Calculated properties

SiO2 (amorphous, low density), reaction Si-O + NH3 → Si-NH2 + H-O of one molecule with one Si-O bond, attack on Si bonded to 4 O, cleaving one typical 1.63 Å bond to O that bridges 2 Si at 127°
functional: r2SCAN+rVV10
remark: the glass is a bond-switching model
zero-point correction to the transition-state energy (relative to the free gas and the empty glass): 0.02 eV
zero-point correction to the reaction energy (from the free gas and the empty glass): 0.08 eV

Si(111), with one F on each top Si atom, etch step F2(g) → F (on a further Si) + F (on its neighbour Si and a further Si), with the surface's Si-Si parted (the first reaction of F2 near the Si-Si back bond of (*Si)3SiF), 1.15 nm² cell
functional: r2SCAN+rVV10
remark: a structure isn't fully relaxed
zero-point correction to the transition-state energy (relative to the separated reactants): 0.00 eV
zero-point correction to the adsorption energy before reaction: 0.02 eV
zero-point correction to the reaction energy (from the separated reactants to the product): 0.06 eV